Computed values

With HSE06, we obtain for an Al substitutional on Hf in monoclinic HfO₂ in P2₁/c (μ_tot(q = 0) = 1 μB, μ_tot(q = -1) = 0 μB) (remark: the same atoms are lower as another defect; such values missed their lab check) an effective phonon energy (charge 0, along the 0/-1 configuration coordinate) of 28 meV, a relaxation energy (charge -1, from the geometry of charge 0) of 1.42 eV, a Huang Rhys factor (charge -1, from the geometry of charge 0) of 41, an effective phonon energy (charge -1, along the 0/-1 configuration coordinate) of 30 meV and an emission width at 0 K (electron capture at charge 0) of 0.55 eV.
Calculations on Y on La's site in hexagonal La2O3 in P-3m1 (net spin 1 μB at charge +1 and 0 μB at charge 0) with HSE06 (remark: such values missed their lab check) yield an effective phonon energy (charge +1, along the +1/0 configuration coordinate) of 19 meV, a relaxation energy (charge 0, from the geometry of charge +1) of 1.52 eV, a Huang Rhys factor (charge 0, from the geometry of charge +1) of 60, an effective phonon energy (charge 0, along the +1/0 configuration coordinate) of 22 meV and an emission width at 0 K (electron capture at charge +1) of 0.55 eV.
With HSE06, we obtain for interstitial C in beta-N₄Si₃ (N↑ − N↓ equivalent to 1 μB at q = +1 and 2 μB at q = 0, higher-lying local minimum at q = +1) (remark: one vibration describes it poorly; such values missed their lab check) an effective phonon energy (charge +1, along the +1/0 configuration coordinate) of 98 meV, a Huang Rhys factor (charge 0, from the geometry of charge +1) of 35 and an effective phonon energy (charge 0, along the +1/0 configuration coordinate) of 75 meV.
Calculations on interstitial H next to a Zn vacancy defect in GaInO₄Zn in P2/m (cation-ordered cell, M = 1 μB at charge 0, M = 0 μB at charge -1) with r²SCAN (remark: one charge is never the lowest (negative U); such values missed their lab check) yield an effective phonon energy (charge 0, along the 0/-1 configuration coordinate) of 26 meV, a relaxation energy (charge -1, from the geometry of charge 0) of 0.39 eV, a Huang Rhys factor (charge -1, from the geometry of charge 0) of 7.4, an effective phonon energy (charge -1, along the 0/-1 configuration coordinate) of 34 meV and an emission width at 0 K (electron capture at charge 0) of 0.36 eV.
Calculations on an O vacancy defect next to a P substitutional on Si in alpha-quartz O₂Si (N↑ − N↓ equivalent to 0 μB at q = +3 and 1 μB at q = +2, higher-lying local minimum at q = +3) with r²SCAN (remark: the pair isn't bound at some charges; an unsure charge correction; one charge would lose its carrier to a band; such values missed their lab check) yield an effective phonon energy (charge +3, along the +3/+2 configuration coordinate) of 32 meV, a relaxation energy (charge +2, from the geometry of charge +3) of 3.17 eV, a Huang Rhys factor (charge +2, from the geometry of charge +3) of 64 and an effective phonon energy (charge +2, along the +3/+2 configuration coordinate) of 46 meV.
Calculations on the N self-interstitial in wurtzite GaN in P6₃mc (μ_tot(q = +2) = 1 μB, μ_tot(q = +1) = 2 μB) with r²SCAN (remark: one charge would lose its carrier to a band; such values missed their lab check) yield an effective phonon energy (charge +2, along the +2/+1 configuration coordinate) of 32 meV, a relaxation energy (charge +1, from the geometry of charge +2) of 0.86 eV, a Huang Rhys factor (charge +1, from the geometry of charge +2) of 20, an effective phonon energy (charge +1, along the +2/+1 configuration coordinate) of 39 meV and an emission width at 0 K (electron capture at charge +2) of 0.49 eV.
Calculations on a P vacancy defect in ZB InP (μ_tot(q = +2) = 1 μB, μ_tot(q = +1) = 0 μB) with r²SCAN (remark: one charge is never the lowest (negative U); one vibration describes it poorly; one charge would lose its carrier to a band; such values missed their lab check) yield an effective phonon energy (charge +2, along the +2/+1 configuration coordinate) of 6 meV, a Huang Rhys factor (charge +1, from the geometry of charge +2) of 63, an effective phonon energy (charge +1, along the +2/+1 configuration coordinate) of 9 meV and an emission width at 0 K (electron capture at charge +2) of 0.14 eV.
Calculations on interstitial O in 4H-CSi in P6₃mc (N↑ − N↓ equivalent to 1 μB at q = -1 and 0 μB at q = -2, higher-lying local minimum at q = -1) with r²SCAN (remark: one charge is never the lowest (negative U); such values missed their lab check) yield an effective phonon energy (charge -1, along the -1/-2 configuration coordinate) of 45 meV, a relaxation energy (charge -2, from the geometry of charge -1) of 0.68 eV, a Huang Rhys factor (charge -2, from the geometry of charge -1) of 11, an effective phonon energy (charge -2, along the -1/-2 configuration coordinate) of 61 meV and an emission width at 0 K (electron capture at charge -1) of 0.56 eV.